Calculations on the reaction Si-H* + InMe3 → Si-InMe2* + CH4 (ligand exchange on a hydrogen-ended surface) on Si(100)-(2×1), with one H on each dimer atom (1.18 nm² cell) with transition-state theory on ωB97M-V//r2SCAN+rVV10 with a CCSD(T) cluster correction (remark: not checked against measurements) yield a log10 of the rate of crossing the barrier in s⁻¹ (from the gas at 1 Torr, per free site, 100 °C) of -11.1, a log10 of the rate of crossing the barrier in s⁻¹ (from the gas at 1 Torr, per free site, 200 °C) of -8.8, a log10 of the rate of crossing the barrier in s⁻¹ (from the gas at 1 Torr, per free site, 300 °C) of -7.2, a log10 of the rate of crossing the barrier in s⁻¹ (from the gas at 1 Torr, per free site, 400 °C) of -6.1, a log10 of the rate constant of crossing the barrier in s⁻¹ (from the adsorbed state, 100 °C) of -5.2 and a log10 of the rate constant of crossing the barrier in s⁻¹ (from the adsorbed state, 200 °C) of -1.5.
Calculations on the reaction OH* + EtSH → SEt* + H2O (surface group's replacement) on amorphous SiO$_2$ with a surface OH concentration of 4.1 per nm² (A = 1.45 nm² per surface cell) with transition-state theory on ωB97M-V//r2SCAN+rVV10 (remark: not checked against measurements; one patch of a glass that a learned potential made) yield a log10 of the rate of crossing the barrier in s⁻¹ (from the gas at 1 Torr, per free site, 100 °C) of -17.4, a log10 of the rate of crossing the barrier in s⁻¹ (from the gas at 1 Torr, per free site, 200 °C) of -13.7, a log10 of the rate of crossing the barrier in s⁻¹ (from the gas at 1 Torr, per free site, 300 °C) of -11.2, a log10 of the rate of crossing the barrier in s⁻¹ (from the gas at 1 Torr, per free site, 400 °C) of -9.5, a log10 of the rate constant of crossing the barrier in s⁻¹ (from the adsorbed state, 100 °C) of -14.8 and a log10 of the rate constant of crossing the barrier in s⁻¹ (from the adsorbed state, 200 °C) of -9.2.